Relaxed structures from a DFT study of a free-standing (011) film of 8 cation layers cut from polar orthorhombic (Pca21) ZrO2; polar axis c, with 3 × (O added as a peroxide) on each face per 38 Å² cell

They can include metastable forms, forms that only their symmetry keeps from distorting, and reference structures, such as a clean host or a free molecule. Many lattices were held, and may come from another functional. Learned potentials proposed many of the starting structures, and made any amorphous part.

A film (38 O and 16 Zr atoms), relaxed in r2SCAN+rVV10:
54
Lattice="5.2732 0 0 0 7.1749 0 0 0 29.2" pbc="T T F"
O 4.31 0.935 6.976
O 1.6 2.508 7.165
O 3.822 5.702 7.745
O 1.595 1.484 8.212
O 4.245 1.756 8.181
Zr 0.099 7.007 8.321
O 1.18 5.262 8.469
Zr 0.434 3.367 8.567
O 3.899 4.533 8.631
Zr 2.959 1.623 10.009
O 4.188 6.958 10.006
O 1.507 0.07 10.123
Zr 2.602 5.436 10.062
O 1.867 3.385 10.207
O 4.655 2.78 10.3
O 3.889 5.084 11.727
O 1.286 5.351 11.821
Zr 5.251 7.048 11.903
O 3.444 1.119 11.989
Zr 0.201 3.559 12.024
O 0.861 1.606 12.359
O 4.186 3.321 13.599
Zr 2.871 5.239 13.629
O 1.561 3.593 13.71
Zr 2.561 1.719 13.772
O 4.619 6.49 13.76
O 1.898 6.937 14.059
O 3.859 1.468 15.394
O 1.216 1.779 15.535
Zr 5.186 3.413 15.497
O 3.486 4.808 15.552
Zr 0.212 7.06 15.624
O 0.88 5.096 15.922
O 1.707 7.079 17.135
Zr 2.817 1.607 17.269
O 4.313 6.863 17.305
O 4.445 3.046 17.371
Zr 2.614 5.276 17.369
O 1.838 3.346 17.751
Zr 0.173 3.568 19.148
O 1.175 5.395 19.073
O 3.314 1.082 19.16
O 3.825 5.105 19.171
O 0.735 1.555 19.378
Zr 5.02 6.978 19.374
O 3.789 3.109 20.661
Zr 2.249 1.611 20.903
O 1.219 3.498 20.907
Zr 2.649 4.982 20.94
O 1.222 6.729 21.067
O 3.79 7.007 21.121
O 3.44 3.192 22.086
O 3.945 5.962 22.134
O 1.233 0.462 22.224

A film (38 O and 16 Zr atoms), relaxed in r2SCAN+rVV10:
54
Lattice="5.2732 0 0 0 7.1749 0 0 0 29.7" pbc="T T F"
O 4.205 0.953 6.996
O 1.497 2.519 7.192
O 3.719 5.709 7.763
O 1.489 1.495 8.239
O 4.139 1.768 8.206
Zr 5.264 7.019 8.338
O 1.074 5.273 8.491
Zr 0.326 3.377 8.591
O 3.793 4.545 8.656
Zr 2.85 1.637 10.043
O 4.073 6.971 10.02
O 1.392 0.08 10.146
Zr 2.49 5.447 10.086
O 1.759 3.399 10.232
O 4.551 2.787 10.327
O 3.79 5.093 11.747
O 1.183 5.363 11.85
Zr 5.144 7.069 11.903
O 3.335 1.128 12.014
Zr 0.105 3.561 12.054
O 0.762 1.613 12.384
O 4.089 3.323 13.626
Zr 2.773 5.245 13.639
O 1.476 3.596 13.736
Zr 2.471 1.72 13.828
O 4.508 6.534 13.769
O 1.793 6.936 14.088
O 3.718 1.484 15.472
O 1.084 1.752 15.549
Zr 5.099 3.417 15.524
O 3.415 4.87 15.555
Zr 0.129 7.051 15.601
O 0.802 5.108 15.939
O 1.595 7.039 17.241
O 4.182 6.903 17.321
Zr 2.772 1.607 17.438
O 4.351 3.159 17.351
Zr 2.583 5.19 17.401
O 1.707 3.333 17.786
O 3.933 4.991 19.04
O 3.94 1.579 19.134
Zr 5.254 6.921 19.093
Zr 0.093 3.27 19.302
O 1.331 1.273 19.381
O 1.365 5.428 19.36
O 2.118 3.312 20.451
O 4.147 6.872 20.788
Zr 2.903 5.219 20.894
Zr 2.801 1.378 21.019
O 4.8 4.047 21.222
O 4.789 2.584 21.254
O 1.676 6.827 21.575
O 2.229 3.399 21.924
O 2.424 0.255 22.704
